Computed values

Compound  System  Functional  Remark  ⁶⁷Zn quadrupolar coupling constant C_Q [MHz]
InGaZnO₄ (amorphous)  Zn atom (bonded to 5 O; 3.15 Å from the defect) at an O vacancy (charge 0; the missing O was bonded to 2 Ga and 1 Zn; nearest metals Ga at 1.6 Å, Zn at 1.6 Å, Ga at 1.7 Å, Zn at 3.1 Å and In at 3.3 Å)  LAK on r2SCAN geometries  such values missed their lab check; a learned potential made the glass  19.3
amorphous oxide with a metal composition of In:Ga:Zn = 1:3:6  Zn atom (bonded to 4 O; 2.97 Å from the defect) at interstitial H (charge -1; as H on metal; nearest metals Zn at 1.6 Å, Zn at 1.7 Å, Zn at 2.7 Å, Zn at 3.0 Å and Zn at 3.0 Å)  LAK on r2SCAN geometries  such values missed their lab check; a learned potential made the glass; usually not the lowest form at this charge  33.9